DFT results

[r²SCAN on HSE06 geometries] MgO in Fm3̄m, no. 225, B_Mg-N_O, charge +1, spin 1/2, about Cs symmetry, nucleus: Mg with 5 O at 1.99 to 2.18 Å, 1 N at 2.23 Å and 1 B at 2.46 Å, 2.23 Å from the atom with the most spin, mean of 2 alike (remark: this charge is never the stable one; the isotropic part lacks core polarization): isotropic HFCC of magnesium-25 = 1.05 MHz, b(²⁵Mg) = (A∥ − a)/2 = -0.73 MHz